## Pt₄Ti₃Sb₄ [I-42m], mobile holes (h⁺)
r²SCAN + SOC results
remark: The undoped crystal's own electrons and holes change the coefficient by 10 μV/K or more up to 10¹⁹ per cm³ at 900 K, and the second set's often at heavier doping and lower temperature too. Those values hang on the gap, and on giving electrons and holes the same relaxation time. HSE06 gives these bands a gap of 1.37 eV
S (900 K, doping 1e+18 cm⁻³): 222 uV/K
S (900 K, doping 1e+19 cm⁻³): 536 uV/K
S (900 K, doping 1e+20 cm⁻³): 382 uV/K
S (900 K, doping 1e+21 cm⁻³): 190 uV/K

## NaCl-type erbium monobismuthide, mobile holes (h⁺)
HSE06 results
S (900 K, doping 1e+18 cm⁻³): -14 uV/K
S (900 K, doping 1e+19 cm⁻³): -14 uV/K
S (900 K, doping 1e+20 cm⁻³): -12 uV/K
S (900 K, doping 1e+21 cm⁻³): 14 uV/K

## Cd₂HgTe₃ [Cc], n-type carriers
r²SCAN + SOC results
remark: The undoped crystal's own electrons and holes change the coefficient by 10 μV/K or more up to 10¹⁸ per cm³ at 900 K, and the second set's often at heavier doping and lower temperature too. Those values hang on the gap, and on giving electrons and holes the same relaxation time. r2SCAN usually makes a gap too narrow. HSE06 gives these bands a gap of 0.72 eV
S (900 K, doping 1e+18 cm⁻³): -194 uV/K
S (900 K, doping 1e+19 cm⁻³): -128 uV/K

## cristobalite-type boron orthophosphate, mobile holes (h⁺)
r²SCAN + SOC results
S (900 K, doping 1e+18 cm⁻³): 922 uV/K
S (900 K, doping 1e+19 cm⁻³): 724 uV/K
S (900 K, doping 1e+20 cm⁻³): 526 uV/K
S (900 K, doping 1e+21 cm⁻³): 327 uV/K